Calculations on La2H2TeS (space group P-3m1) with r2SCAN shifted to the HSE06 gap yield a n(E ⊥ c) at 589 nm of 2.93 and a nc(589 nm) of 2.97. Calculations on C6H12O (space group Pc) with r2SCAN+rVV10 shifted to the HSE06 gap yield a nb(589 nm) of 1.58, a 589 nm refractive index along an indicatrix axis inclined at 15° to a of 1.59 and a 589 nm refractive index for polarization 33° off the c-axis of 1.60. With r2SCAN+U+rVV10 shifted to the HSE06 gap, we obtain for CrO(AsO4) (space group P21/c) a 589 nm refractive index for polarization 30° off the c-axis of 2.19, a 589 nm refractive index along an indicatrix axis inclined at 15° to a of 2.20 and a nb(589 nm) of 2.26. Calculations on Ti3Ni4Bi4 (space group I-42m) with r2SCAN shifted to the HSE06 gap yield a n(E ⊥ c) at 589 nm of 4.17 and a nc(589 nm) of 4.42. With r2SCAN+U+rVV10 shifted to the HSE06 gap, we obtain for Cs3RbMn2Br8 (space group P-3m1) a n(E ⊥ c) at 589 nm of 1.69 and a nc(589 nm) of 1.73. With r2SCAN shifted to the HSE06 gap, we obtain for KGdPdO3 (space group C2/m) a 589 nm refractive index for polarization 3° off the c-axis of 2.04, a refractive index (589 nm, nearly ⊥ bc plane) of 2.29 and a nb(589 nm) of 2.44. With r2SCAN shifted to the HSE06 gap, we obtain for Cd2PtO4 (space group Pbam) a real part of the refractive index for E ∥ a at 589 nm of 2.49, a nb(589 nm) of 2.42 and a nc(589 nm) of 2.54. Calculations on C15H9Cl2NO3 (space group P-1) with r2SCAN+rVV10 shifted to the HSE06 gap yield a 589 nm refractive index along an indicatrix axis inclined at 19° to a of 1.58, a 589 nm refractive index for polarization 37° off the c-axis of 2.07 and an index of refraction at 589 nm along a principal axis tilted 37° from b of 2.55. With r2SCAN+rVV10 shifted to the HSE06 gap, we obtain for Na2In2TeS3 (space group C2) a 589 nm refractive index along an indicatrix axis inclined at 3° to a of 2.29, a nb(589 nm) of 2.39 and an index of refraction at 589 nm almost perpendicular to the ab-plane of 2.41. With r2SCAN+U shifted to the HSE06 gap, we obtain for LaZnFeSnO6 (space group Pc) an index of refraction at 589 nm almost perpendicular to the ab-plane of 2.12, a nb(589 nm) of 2.13 and a 589 nm refractive index along an indicatrix axis inclined at 8° to a of 2.16. With r2SCAN shifted to the HSE06 gap, we obtain for Ba2PuPoO6 (space group C2/m) a nb(589 nm) of 2.20, a 589 nm refractive index for polarization 10° off the c-axis of 2.23 and a 589 nm refractive index along an indicatrix axis inclined at 46° to a of 2.29. With r2SCAN shifted to the HSE06 gap, we obtain for Eu2Mg3H10 (space group C2/m) a 589 nm refractive index along an indicatrix axis inclined at 43° to a of 2.28, a 589 nm refractive index for polarization 22° off the c-axis of 2.30 and a nb(589 nm) of 2.32. Calculations on Tl2Ag2ThTe4 (space group C2/m) with r2SCAN+rVV10 shifted to the HSE06 gap yield a nc(589 nm) of 3.97, a nb(589 nm) of 3.98 and a n(589 nm) for E ⊥ bc of 4.07. Calculations on magnesium oxide (space group R-3m) with r2SCAN shifted to the HSE06 gap yield a n(E ⊥ c) at 589 nm of 1.72 and a nc(589 nm) of 1.71. When MgO (Fm-3m) is measured, the refractive index is 1.736 (mean index) and the refractive index is 1.71 (at about 1-5 um). With r2SCAN+rVV10 shifted to the HSE06 gap, we obtain for C7H11ClN2OS (space group C2) an index of refraction at 589 nm almost perpendicular to the ab-plane of 1.59, a nb(589 nm) of 1.78 and a 589 nm refractive index along an indicatrix axis inclined at 7° to a of 1.83. Calculations on Na2CaPaS4 (space group P2/m) with r2SCAN shifted to the HSE06 gap yield a 589 nm refractive index for polarization 36° off the c-axis of 2.12, a nb(589 nm) of 2.24 and a 589 nm refractive index along an indicatrix axis inclined at 17° to a of 2.31. With r2SCAN+rVV10 shifted to the HSE06 gap, we obtain for TlInCl2 (space group Amm2) a real part of the refractive index for E ∥ a at 589 nm of 2.72, a nb(589 nm) of 2.47 and a nc(589 nm) of 2.62. With r2SCAN+U+rVV10 shifted to the HSE06 gap, we obtain for Cs3V2Cl9 (space group P63/mmc) a n(E ⊥ c) at 589 nm of 1.81 and a nc(589 nm) of 1.82. Calculations on Nd2(C2O4)3·6H2O (space group P-1) with r2SCAN+rVV10 shifted to the HSE06 gap yield a 589 nm refractive index along an indicatrix axis inclined at 47° to a of 1.59, an index of refraction at 589 nm along a principal axis tilted 43° from b of 1.64 and a 589 nm refractive index for polarization 30° off the c-axis of 1.64. Calculations on zinc hypophosphite (space group Pmma) with r2SCAN+rVV10 shifted to the HSE06 gap yield a real part of the refractive index for E ∥ a at 589 nm of 1.65, a nb(589 nm) of 1.65 and a nc(589 nm) of 1.66. With r2SCAN+rVV10 shifted to the HSE06 gap, we obtain for FrGdZnTe3 (space group Cmcm) a real part of the refractive index for E ∥ a at 589 nm of 2.97, a nb(589 nm) of 2.67 and a nc(589 nm) of 2.93. With r2SCAN shifted to the HSE06 gap, we obtain for Rb3TlZn2F8 (space group P-3m1) a n(E ⊥ c) at 589 nm of 1.53 and a nc(589 nm) of 1.54. With r2SCAN+rVV10 shifted to the HSE06 gap, we obtain for Mg2AuAlSe4 (space group I-42m) a n(E ⊥ c) at 589 nm of 2.61 and a nc(589 nm) of 2.49. With r2SCAN+rVV10 shifted to the HSE06 gap, we obtain for MnFeTe2 (space group P-4m2) a n(E ⊥ c) at 589 nm of 4.03 and a nc(589 nm) of 3.19. Calculations on Li3AgU2Te6 (space group C2/m) with r2SCAN+rVV10 shifted to the HSE06 gap yield a 589 nm refractive index along an indicatrix axis inclined at 5° to a of 2.49, a nb(589 nm) of 2.93 and an index of refraction at 589 nm almost perpendicular to the ab-plane of 3.07. Calculations on La2BiCuSe5 (space group Cmc21) with r2SCAN shifted to the HSE06 gap with spin–orbit coupling yield a real part of the refractive index for E ∥ a at 589 nm of 4.18, a nb(589 nm) of 3.92 and a nc(589 nm) of 4.24. With r2SCAN shifted to the HSE06 gap, we obtain for ordered Hf0.5Ti0.5O2 (space group P2/c) a 589 nm refractive index for polarization 15° off the c-axis of 2.23, a nb(589 nm) of 2.24 and a 589 nm refractive index along an indicatrix axis inclined at 22° to a of 2.37. In the lab, Hf0.5Ti0.5O2 (orthorhombic, Pbcn) shows a refractive index of 2.2 (film, at 550 nm, annealed, XPS Hf:Ti 0.38:0.62). Calculations on Ag2HgRuF8 (space group P2/m) with r2SCAN shifted to the HSE06 gap yield a 589 nm refractive index along an indicatrix axis inclined at 39° to a of 1.78, a nb(589 nm) of 1.85 and a 589 nm refractive index for polarization 42° off the c-axis of 2.04. Calculations on C18H8B2N4S4 (space group P-1) with r2SCAN+rVV10 shifted to the HSE06 gap yield a 589 nm refractive index for polarization 5° off the c-axis of 0.94, a refractive index (589 nm, nearly ⊥ bc plane) of 2.21 and an index of refraction at 589 nm along a principal axis tilted 13° from b of 2.35. Calculations on AuScO2 (space group P63/mmc) with r2SCAN shifted to the HSE06 gap yield a n(E ⊥ c) at 589 nm of 2.80 and a nc(589 nm) of 2.41. With r2SCAN+U+rVV10 shifted to the HSE06 gap, we obtain for PbMnH2Cl8 (space group C2/m) a refractive index n for 589 nm light polarised nearly perpendicular to (010) of 2.15, a 589 nm refractive index along an indicatrix axis inclined at 24° to a of 2.31 and a 589 nm refractive index for polarization 30° off the c-axis of 2.42. With r2SCAN+rVV10 shifted to the HSE06 gap, we obtain for Cs2PaBr2Cl4 (space group C2/m) a 589 nm refractive index for polarization 24° off the c-axis of 1.72, a nb(589 nm) of 1.73 and a 589 nm refractive index along an indicatrix axis inclined at 23° to a of 1.75.